| crystal | space group | functional | computed band gap [eV] |
|---|---|---|---|
| Sr₃Sc₄O₉ | R3 | r²SCAN | 4.4 |
| YbAl₂Se₄ | Cccm | HSE | 2.9 |
| ordered Ga₀.₅Al₀.₅Te | R3m | HSE06+D3 | 0.9 |
| ScIr₂Si₂ | I4/mmm | r²SCAN | 0.0 |
| KAlSiTeSe₃ | P1 | r2SCAN+rVV10 | 2.3 |
| LaAcO3 | P3m1 | r2SCAN+rVV10 | 4.2 |
| Ta₂CS₂ | P3m1 | HSE | 0.0 |
| MgCd₂ZnS₄ | I-42m | r²SCAN | 2.3 |
| Hf₂O(AsO₄)₂ | Cmce | HSE | 6.2 |
| InGaI4 | Pnna | r2SCAN+rVV10 | 1.8 |
| BaCaGeO₄ | Pnma | r²SCAN | 4.5 |
| Ti₅Al₇ | C2/m | r²SCAN | 0.0 |
| CaOs₂Si₂ | I4/mmm | r²SCAN | 0.0 |
| Sr₃SbAs | Pnma | HSE | 1.5 |
| AlRhO₂ | R-3m | r²SCAN | 0.0 |
| YNi₄In | F-43m | r²SCAN | 0.0 |